Compound & Case & Method & Remark & Result \\
\hline
a-InGaZnO$_4$ at a low density of 4.75 g/cm³ & O atom (bonded to 1 In, 1 Ga and 1 Zn; to 2 In and 1 Ga without the defect; 1.79 Å from the defect) at an O vacancy (charge +2; the missing O was bonded to 1 In, 1 Ga and 1 Zn; nearest metals Zn at 1.9 Å, In at 2.2 Å, Ga at 2.5 Å, Ga at 3.2 Å and Ga at 3.3 Å) & LAK on r2SCAN geometries & such values missed their lab check; a learned potential made the glass & quadrupole coupling C_Q of ¹⁷O 5.35 MHz \\
GeF$_3$-GeH$_3$ + HO$_2$⁻ reaction (aqueous Ge-Ge oxidation, cluster model of Ge) & 3 further explicit waters, etchant at 1 mol/L, multistep oxidation & ωB97M-V/SMD//B3LYP-D4 & this method missed its lab check; the vibrations don't confirm a saddle & electronic energy of the fifth transition state relative to the separated reactants (Ge-O forms and Ge-O breaks) -36.2 kJ/mol \\